r2SCAN meta-GGA run on MgAl2Te4 (I-4) finished: net moment = 0.00 μB/atom
r2SCAN meta-GGA run on Pt4Cu3Sn (I4/mmm) finished: net moment = 0.00 μB/atom
r2SCAN+rVV10 run on W2As3 (C2/m) finished: net moment = 0.00 μB/atom
r2SCAN+U run on Y7WMo8F48 (R-3) (remark: the magnetic order is undecided) finished: net moment = 0.33 μB/atom
r2SCAN+rVV10 run on Ag16Hg7MnSn8Se8S24 (Cm) (remark: the magnetic order is undecided) finished: net moment = 0.08 μB/atom
r2SCAN+U+rVV10 run on CrP2O7 (P21) finished: net moment = 0.20 μB/atom
r2SCAN meta-GGA run on HfPd (Cmcm) finished: net moment = 0.00 μB/atom
r2SCAN meta-GGA run on Mo16Ni31Ru (Fmm2) finished: net moment = 0.00 μB/atom
r2SCAN+rVV10 run on CsGaBi (P4/nmm) finished: net moment = 0.00 μB/atom
r2SCAN meta-GGA run on Mg5GaSn (P4/mmm) finished: net moment = 0.00 μB/atom
r2SCAN+rVV10 run on CsPaO3 (Pm-3m) finished: net moment = 0.00 μB/atom
r2SCAN+rVV10 run on CuHg24Cd7Se32 (Cm) finished: net moment = 0.00 μB/atom